{"formula": "Cu", "sg": "Fm-3m, no. 225", "case": "molybdenum as a solute on the (111) face, unreconstructed, with the B step (close-packed, with a triangular microfacet), on the vicinal (332) surface with terraces 11.7 Å wide, one Mo per 7.6 Å of step, with Mo as an adatom on the terrace", "xc": "r²SCAN+rVV10 on rescaled PBEsol geometries", "remark": "relaxed with another moment than this method's; a lower electronic state may be missing", "atomic magnetic moment of molybdenum [Bohr magnetons]": 3.6}
{"formula": "Ru", "sg": "P63/mmc", "case": "solute Mo on the (0001) surface, unreconstructed, with the A step (close-packed, with a square microfacet), on the vicinal (01-19) surface with terraces 10.5 Å wide on average, between A and B steps in turn, one Mo per 8.1 Å of step, with Mo as an adatom on the terrace, in an fcc hollow", "xc": "GGA-PBEsol", "atomic magnetic moment of molybdenum [Bohr magnetons]": 0.0}